* low-density a-InGaZnO4 (ρ = 5.24 g/cm³), O atom (neighbours Zn at 1.98 Å (which has 4 O), Ga at 2.13 Å (4 O), In at 2.17 Å (5 O), In at 2.25 Å (5 O); 2.69 Å from the defect) at an O vacancy (charge +1; the missing O was bonded to 2 Ga and 1 Zn; nearest metals Ga at 1.8 Å, Zn at 2.1 Å, Ga at 2.5 Å, In at 3.4 Å and In at 3.7 Å): HSE06 on r2SCAN geometries (remark: not checked against measurements; a learned potential made the glass; this form is never the stable one in HSE06) isotropic ¹⁷O hyperfine coupling -70.6 MHz, principal ¹⁷O hyperfine value (smallest in size) -59.9 MHz, principal ¹⁷O hyperfine value (middle in size) -60.3 MHz, principal ¹⁷O hyperfine value (largest in size) -91.7 MHz